| Formula | Symmetry | Theory | Narrowing of HSE06's band gap by spin-orbit coupling [eV] |
|---|---|---|---|
| tetragonal ordered In0.5Al0.5Bi | I-42d | HSE06 with spin-orbit coupling | 0.00 |
| tetragonal SrCu2Sb2 | P4/nmm | HSE06 with spin-orbit coupling | 0.00 |
| C15 Au2Bi | - | HSE06 with spin-orbit coupling | 0.00 |
| rhombohedral Sn3Bi2Sb6 | R-3m | HSE06 with spin-orbit coupling | 0.00 |
| orthorhombic Sc2BiTe | Pbcm | HSE06 with spin-orbit coupling | 0.00 |
| tetragonal Sc4GeSe3 | I4/mmm | HSE06 with spin-orbit coupling | 0.00 |